Calculated properties

Formula	Symmetry	System	Method	Remark	Result
Cu2GeTe3 (copper germanium telluride)	Imm2	compare: mixture	RPBE against the same mixture relaxed again	-	RPBE energy relative to the mixture of competing phases 11 meV atom⁻¹
ScCoGe	Pnma	elements: metals	DFT-r2SCAN	-	formation energy E_f of the most favorable swap defect between two different elements 2.58 eV
CuAlOSe	P4/nmm	-	DFT-HSE06	-	calculated bandgap 0.70 eV
CdCu2O4(101) slab	I4_1/a	-	DFT-r2SCAN	may be polar	surface energy 1.53 J m⁻²
Hf7Ca2O16	R-3	Fe interstitial (Fe_i)	DFT-r2SCAN	-	binding energy for single-Fe insertion -4.46 eV; change in cell volume induced by one extra iron atom 7.9 Å^3; change in total magnetic moment of the cell on adding one Fe atom 2 Bohr magnetons
Ba7W16O48Te	P1	-	r²SCAN+U	-	E_form -2.35 eV/atom
Sc4Sb3Se(01-15) slab	R-3m	-	DFT-r2SCAN	-	workfunction 3.89 eV
KCs3(20-21) slab	P6_3/mmc	-	r²SCAN+rVV10	-	surface energy 0.10 J m⁻²
GaP (gallium(III) phosphide)	-	(110) slab, sites: 1	RPA, on RPBE's structures	-	O adsorption energy (RPA) 0.99 eV; S adsorption energy (RPA) -0.10 eV; ΔΔE_ads(O − S) at the RPA level 1.09 eV
Pd5Mn	P-62m	-	DFT-r2SCAN	the magnetic order is undecided	net magnetization 0.93 Bohr magnetons per atom
WC-type ZrSe	P-6m2	-	DFT-r2SCAN	-	contribution of {0001} to the surface area of the equilibrium crystal shape (ECS) 5.8 %
Ga5CuSc(112) slab	P4/mmm	-	DFT-r2SCAN	-	surface energy 0.75 J m⁻²